DFT results

With DFT (r2SCAN), we obtain for an In atom (bonded to 5 O; 3.77 Å from the defect) at interstitial H (charge -1; as H on metal; nearest metals In at 1.8 Å, In at 1.9 Å, Zn at 2.8 Å, Zn at 3.0 Å and Zn at 3.3 Å) in low-density a-InGaZnO4 model with ρ = 5.24 g·cm⁻³ (remark: not checked against measurements; a learned potential made the glass; usually not the lowest form at this charge; includes a lasting rearrangement of the glass; without the cell's charged background, about 0.2 eV higher per unit of positive charge; with the core hole its sign may differ) an initial-state In 1s binding-energy shift (relative to its element's mean in the defect-free film) of 0.41 eV and an initial-state In 1s binding-energy shift (relative to the same atom without the defect) of 0.03 eV.